We ran GW (G₀W₀@HSE06) on monoclinic LaZrTa3O11 [C2] and found that its calculated E_gap is 5.74 eV. When tetragonal Tl2HgSnS4 [I-42m] is calculated with HSE06, the calculated E_gap is 1.60 eV. We ran HSE06 on Br3Cl [P-1] and found that its calculated E_gap is 2.78 eV. We ran HSE06 on cubic zirconium oxide sulfide and found that its calculated E_gap is 3.54 eV. We ran HSE06 on rhombohedral AuSiP [R3m] and found that its calculated E_gap is 1.38 eV. We ran HSE06 on Sn3Se3S [P21/m] and found that its calculated E_gap is 0.98 eV. When monoclinic Hg3In2Te6 [C2] is calculated with r²SCAN+rVV10, the calculated E_gap is 0.66 eV. In the lab, Hg3In2Te6 (defect zincblende, F-43m) shows a band gap of 0.73 eV (single crystal, direct). When β-zinc(II) oxalate is calculated with r²SCAN+rVV10, the calculated E_gap is 3.67 eV. When tetragonal CdBeS2 [I-42d] is calculated with GW (G₀W₀@HSE06), the calculated E_gap is 4.20 eV. We ran r2SCAN on NdFe4Al8 [I4/mmm] (remark: 4f levels left out) and found that its calculated E_gap is 0.00 eV. We ran r²SCAN+U on Ba2MnO4 [I4/mmm] and found that its calculated E_gap is 0.71 eV. When VBO4 [I-4] is calculated with HSE06, the calculated E_gap is 4.54 eV. When K12Au5Bi [Immm] is calculated with HSE06, the calculated E_gap is 0.00 eV. We ran r2SCAN on Ca3Pt4Ge4 [Immm] and found that its calculated E_gap is 0.00 eV. We ran HSE06 on PbTi(BO3)2 [R-3] and found that its calculated E_gap is 3.93 eV. We ran r2SCAN on orthorhombic Y3CoO6 [Cmc2_1] and found that its calculated E_gap is 0.98 eV. We ran HSE06 on La3SbN2 [P21/m] and found that its calculated E_gap is 0.00 eV. We ran HSE06 on Ag2CdSiTeS3 [Cm] and found that its calculated E_gap is 1.50 eV. We ran HSE06 on triclinic Sr2P4O12·6H2O [P-1] and found that its calculated E_gap is 7.46 eV. We ran HSE06 on trigonal SiAs4Te7 [P-3m1] and found that its calculated E_gap is 0.13 eV. We ran HSE06 on monoclinic Mg3Te2Se [Cc] and found that its calculated E_gap is 3.15 eV. When orthorhombic Sr2AuIn5 [Cmcm] is calculated with HSE06, the calculated E_gap is 0.00 eV. When Li2CeN2 [P-3m1] is calculated with HSE06, the calculated E_gap is 2.71 eV. We ran r2SCAN on orthorhombic Sc7Ge2Te2 [Imm2] and found that its calculated E_gap is 0.00 eV.